r2SCAN predicts that UAs2 (space group Pnma) has a calculated energy gap of 0.00 eV. In the lab, UAs2 (P4/nmm) shows a band gap of 0 eV (a metal, no gap). r2SCAN predicts that TbNiGa2 (space group Cmcm) has an energy width ΔE of the hyperbolic window of 0.00 eV and a ⟨ε2^inter⟩ (800–2500 nm) of 28. r2SCAN+rVV10 predicts that Sr2SnSbSe5 (space group #36) has a nearest-neighbour bond length d(Sn–Se) of 2.56 Å, a nearest-neighbour bond length d(Sb–Se) of 2.61 Å and a nearest-neighbour bond length d(Sr–Se) of 3.11 Å. r2SCAN gives LuAuSi (space group #187) a nearest-neighbour bond length d(Au–Si) of 2.52 Å, a nearest-neighbour bond length d(Lu–Si) of 2.90 Å and a nearest-neighbour bond length d(Lu–Au) of 2.93 Å.